{"formula": "CoRuWTe6", "sg": "P-1", "xc": "r²SCAN+rVV10", "crystallographic density Dx [g/cm3]": 8.50, "energy relative to competing phases [meV atom⁻¹]": 38, "cohesive energy [eV/atom]": 4.10, "DOS at EF [per eV per atom]": 0.18}
{"formula": "MgAuInS2", "sg": "P21/m", "xc": "r²SCAN+rVV10", "crystallographic density Dx [g/cm3]": 6.40, "energy relative to competing phases [meV atom⁻¹]": 56, "cohesive energy [eV/atom]": 3.81, "DOS at EF [per eV per atom]": 0.08}
{"formula": "Sr2GeO3", "sg": "P21/c", "xc": "r2SCAN", "crystallographic density Dx [g/cm3]": 5.05, "energy relative to competing phases [meV atom⁻¹]": 105, "cohesive energy [eV/atom]": 5.15}
{"formula": "Sr2MoO5", "sg": "P21/c", "xc": "r²SCAN+rVV10", "crystallographic density Dx [g/cm3]": 5.38, "energy relative to competing phases [meV atom⁻¹]": -4, "cohesive energy [eV/atom]": 5.91}
{"formula": "LaMnF6", "sg": "C2/c", "xc": "r²SCAN+U", "crystallographic density Dx [g/cm3]": 5.13}
{"formula": "γ-LiV2O5", "xc": "r²SCAN+U", "crystallographic density Dx [g/cm3]": 3.39, "energy relative to competing phases [meV atom⁻¹]": 20}
{"formula": "ScGa2N3", "sg": "R3m", "case": "no spin", "xc": "r2SCAN", "crystallographic density Dx [g/cm3]": 5.42, "cohesive energy [eV/atom]": 5.09, "DOS at EF [per eV per atom]": 0.062}
{"formula": "Ba3IrO6", "sg": "C2/m", "xc": "r2SCAN", "crystallographic density Dx [g/cm3]": 6.91, "energy relative to competing phases [meV atom⁻¹]": 10, "cohesive energy [eV/atom]": 5.25}
{"formula": "Ni2MnGeO6", "sg": "P-1", "xc": "r²SCAN+U", "crystallographic density Dx [g/cm3]": 5.93, "energy relative to competing phases [meV atom⁻¹]": 14}
{"formula": "ZnGeO3 ilmenite", "xc": "r²SCAN+U", "crystallographic density Dx [g/cm3]": 6.26}
{"formula": "AuTaSbS5", "sg": "P4/nmm", "xc": "r²SCAN+rVV10", "crystallographic density Dx [g/cm3]": 5.26, "energy relative to competing phases [meV atom⁻¹]": 310, "cohesive energy [eV/atom]": 4.07, "DOS at EF [per eV per atom]": 0.33}
{"formula": "InW2N5", "sg": "Cmcm", "xc": "r2SCAN", "crystallographic density Dx [g/cm3]": 8.89, "energy relative to competing phases [meV atom⁻¹]": 178, "cohesive energy [eV/atom]": 5.49}
{"formula": "Ti2GeO5", "sg": "Imma", "xc": "r²SCAN+U", "crystallographic density Dx [g/cm3]": 4.32, "energy relative to competing phases [meV atom⁻¹]": 37, "DOS at EF [per eV per atom]": 0.01}
{"formula": "AlGe5", "sg": "P-1", "xc": "r2SCAN", "crystallographic density Dx [g/cm3]": 4.75, "energy relative to competing phases [meV atom⁻¹]": 70, "cohesive energy [eV/atom]": 3.76, "DOS at EF [per eV per atom]": 0.19}
{"formula": "YTiO3", "sg": "R-3", "xc": "r²SCAN+U", "crystallographic density Dx [g/cm3]": 4.88, "energy relative to competing phases [meV atom⁻¹]": 107}
{"formula": "CaAlC2", "sg": "C2/m", "xc": "r²SCAN+rVV10", "crystallographic density Dx [g/cm3]": 2.45, "energy relative to competing phases [meV atom⁻¹]": 186, "cohesive energy [eV/atom]": 5.48}